DFT results

AlN(10-10) with 1 ML NH2 atop surface Al and 1 ML H atop surface N (one per site), band of the N-C stretch of CH2 bonded to C and N (mixed with the N-C stretch of CH3 bonded to N; skeletal bend at Hf bonded to five N; one mode per cell) at the reacting site after the step N-H* + Hf(NEtMe)4 → N-Hf(NEtMe)3* + HNEtMe, slab model with a cell area of 0.9 nm² | r²SCAN+rVV10 (remark: noisy force constants; the product may have lower forms) | Cartesian interatomic force constant along the bond 18.6 eV/Å² | portion of the band attributable to the stated motion 27 %
orthorhombic TiB (space group #62), (110) single crystal, transport along [001], fully diffuse surface scattering (p = 0) | r²SCAN + a Boltzmann size-effect model (remark: not checked against measurements; its bulk resistivity comes from a calculation that missed its lab check) | line resistivity at 295 K (5 nm CD, aspect ratio 1) 57.0 μΩ-cm | line resistivity at 295 K (10 nm CD, aspect ratio 1) 38.7 μΩ-cm | line resistivity at 295 K (20 nm CD, aspect ratio 1) 29.8 μΩ-cm
cubic GaSb (space group #216), Be_Ga at the (110) APB, charge q = -1, vs. the same site in the bulk crystal | HSE06 on r²SCAN geometries (VASP) (remark: not checked against measurements) | site energy at 1.0 Å from the fault center with 1 Ga and 3 Sb neighbors 0.199 eV | E_seg (3.3 Å from the fault midplane, coordinated by 4 Sb) -0.014 eV
HF on F-terminated Si(111), all top-layer Si dangling bonds capped by F, undissociated, 0.87 molecules/nm² | RPBE-D3//r²SCAN+rVV10 (remark: not checked against measurements; an idealized termination) | E_slab+ads − E_slab − E_ads,free 0.04 eV